Within HSE06 ΔSCF on r2SCAN geometries, an In atom (neighbours O at 2.05, 2.09, 2.12, 2.12 and 2.23 Å; nearest metal Zn at 2.97 Å) in amorphous InGaZnO4 (defect-free, quenched sample 3) (remark: not checked against measurements; a learned potential made the glass) is found to have a core-electron binding energy shift ΔCEBE of In 3d from the In mean in the defect-free film of -0.05 eV.
Within r2SCAN ΔSCF, a Ga atom (with a share of the trapped electrons; neighbours O at 1.86, 1.91 and 1.97 Å; nearest metal Ga at 2.63 Å; 1.52 Å from the defect) at an O vacancy (charge 0; the missing O was bonded to 2 Ga and 1 Zn; nearest metals Ga at 1.4 Å, Ga at 1.5 Å, Zn at 2.1 Å, Ga at 2.8 Å and Ga at 3.7 Å) in amorphous indium gallium zinc oxide with an atomic ratio of In:Ga:Zn = 2:1:1 (remark: not checked against measurements; a learned potential made the glass) is found to have a core-electron binding energy shift ΔCEBE of Ga 2p from the Ga mean in the defect-free film of -0.31 eV.